First-principles data

We ran ωB97M(2)//PBE0-D3(BJ) on the gas-phase reaction WF5(NiPr2) → WF5 + NiPr2 (remark: not checked against measurements) and found that its DH_298 (bond dissociation enthalpy) is 308.5 kJ mol⁻¹. We ran r²SCAN on an In atom (bonded to 6 O; 3.51 Å from the defect) at interstitial H (charge -1; as a hydroxyl; nearest metals Zn at 2.4 Å, Zn at 2.5 Å, In at 2.6 Å, In at 2.6 Å and In at 3.1 Å) in a-In–Ga–Zn–O with cation ratio In:Ga:Zn = 5:1:6 (remark: not checked against measurements; a learned potential made the glass; it may ionize in a larger cell; metals trap two of the electrons, and in HSE06 such forms are almost never as stable as charge +1; includes a lasting rearrangement of the glass; without the cell's charged background, about 0.2 eV higher per unit of positive charge; with the core hole its sign may differ) and found that its initial-state In 1s core-level shift (CLS) from the mean In binding energy in the defect-free film is -0.35 eV and its defect-induced initial-state shift in the In 1s binding energy of the same atom is -0.03 eV. We ran PBEsol ΔSCF on r2SCAN+rVV10 geometries on an O atom (bonded to C and Hf, and to Si of the surface) of intact adsorbed Hf(OMe)4 on non-crystalline SiO<sub>2</sub> carrying 4.1 OH per nm² of surface (adsorbed at a surface density of 0.69 × 10¹⁴ per cm²) (remark: not checked against measurements; one small patch, and a learned potential made the glass; the surface is metastable, as it has a lower form) and found that its binding-energy shift ΔE<sub>b</sub> of the O 1s photoemission peak, with O attached to C and Hf in gaseous hafnium(IV) methoxide as the reference is 1.09 eV. When substitutional Cd on the Ga site in GaAs (gallium arsenide) (defect charge -1, conc. 1E20 cm-3, temp. 300 K, relaxation-time approx., w/o free-carrier scattering) is calculated with r2SCAN + T-matrix and Boltzmann transport (remark: this method missed its lab check on dopants that give free carriers; the defect's scattering is probably a little low), the frequency at which the cumulative κ<sub>L</sub> reaches 50% of its total is 1.5 THz and the phonon mean free path ℓ at which the normalised accumulated κ is 50% is 140 nm.